formula	symmetry	system	measured	theory	remark	theoretical band gap [eV]
orthorhombic PtK2Sb2	Cmcm	(100) surface, 13.8 Å thick film	-	DFT-PBEsol	doubtful: the cells may differ in a second way, such as a distortion that only some of them made, so their differences needn't come from the stated change	0.28
Ti2Ru6C	Fm-3m	-	-	TPSS	-	0.00
Zr2C	R-3m	-	-	MS0	-	0.00
tetragonal Ag2Ti	P4/nmm	-	-	PBEsol+DMFT	-	0.00
WSTe	F-43m	(001) surface, 10.2 Å film	-	DFT-PBEsol	-	0.00
rhombohedral Ag2Au2Mg3	R-3m	-	-	DFT (LDA)	-	0.00
rhombohedral Sn3S4Se2	R3	atomically thin sheet, 1 layer thick	-	rVV10	-	1.05
Zn3NiZr2	-	thin (10-10)-oriented layer, ~9 Å thick, indexed on the ordered crystal's axes, outermost Zn replaced by Li	-	HSE12	-	0.00
InAg4Au	-	thin (100)-oriented layer, roughly 13 angstroms thick, using the ordered phase's crystallographic axes	-	DFT-HSE06	-	0.00
orthorhombic CoZrSi	Pnma	(010) surface, 5.7 Å thick film	-	DFT-HSE06	-	0.00
tetragonal InNbTi2	P4/mmm	(110) surface, 9.4 Å thick film	-	r2SCAN+SOC	-	0.00
tetragonal Bi2CuU	P4/nmm	(100) surface, 9.0 Å thick film	-	DFT (LDA)	not the ground state	0.00
trigonal Sn3In3Au3Pd	P3m1	(11-20) surface, 4.4 Å thick film	-	DFT-HSE06	-	0.00
monoclinic ordered Hf0.4Zr0.6C	C2/m	(100) surface, 19.0 Å thick film	-	DFT-r2SCAN	-	0.00
tetragonal BiYO2I2	P4mm	-	-	r2SCAN+D3(BJ)	-	2.25
tetragonal AuNb3	P4/mmm	(110) surface, 9.5 Å thick film	bulk AuNb3 (phase not stated): band gap 0 eV (a metal, no gap)	HISS	-	0.00
tetragonal Be2RaP2	I4/mmm	(100) surface, 7.5 Å thick film	-	HISS	-	1.03
ScAlGe	Cmcm	(010) surface, 19.6 Å film	-	r2SCAN+rVV10	-	0.00
hexagonal AgAuSr	P-6m2	(11-20) surface, 9.4 Å thick film	-	DFT (LDA)	-	0.00
tetragonal ZrAlTe	P4/nmm	-	-	BLYP	-	0.00
Fe3Pt2Ni	C2/m	-	-	DFT-r2SCAN	-	0.00
Cu2ZrS3	C2/m	-	-	r2SCAN+rVV10	-	0.66
trigonal Al2In	P-3m1	-	-	DFT-r2SCAN	-	0.00
tetragonal NiRh4	I4/mmm	(001) surface, 18.2 Å thick film	-	DFT-HSE06	-	0.00